PdO$_{2}$F (C222$_{1}$), in the NiO$_{2}$F lattice | r2SCAN meta-GGA | Debye characteristic temperature from elastic data 392.2 K
Pt$_{3}$In intermetallic (I4/mmm) | HSE06 hybrid DFT | Debye characteristic temperature from elastic data 218.7 K [observed: Pt3In (Cu3Au type, Pm-3m): Debye temperature 272 K (calorimetric, extrapolated to 0 K)]
K$_{2}$Ca$_{2}$SbBi (P4mm) | GGA-PBEsol | Debye characteristic temperature from elastic data 161.1 K
SrAlBi$_{2}$ intermetallic (P4/mmm) | GGA-PBEsol | Debye characteristic temperature from elastic data 169.9 K